crystal	case	theory	remark	²⁷Al isotropic hyperfine coupling constant [MHz]	²⁷Al anisotropic hyperfine constant b (A∥ = a + 2b) [MHz]
wurtzite aluminum nitride	nitrogen vacancy, charge +2, spin 1/2, about C3v symmetry, nucleus: Al with 3 N at 1.82 Å, 3.66 Å from the atom with the most spin	r2SCAN on HSE06 geometries	the isotropic part lacks core polarization	-6.59	2.38
α-aluminum oxide	silicon-on-aluminum substitution, charge 0, spin 1/2, about C3 symmetry, nucleus: Al with 6 O at 1.92 Å, 2.81 Å from the atom with the most spin	HSE06	this charge is never the stable one; the isotropic part lacks core polarization	-9.93	0.81